Simulation summary

a-HfO2 with a surface OH coverage of 6.7 per nm², reaction C3H7O* + H2O → iPrOH + OH* at a full inhibitor layer of isopropanol (bound by iPrOH + OH* → C3H7O* + H2O; 5.0 per nm²), cell footprint 1.19 nm² / rev-vdW-DF2//r2SCAN+rVV10 (remark: r2SCAN+rVV10 missed its lab check on layers' densities and losses; one patch of a glass that a learned potential made; other bonds change too; the product isn't quite the equation's) / net reaction energy with reactants and products at infinite separation: 0.06 eV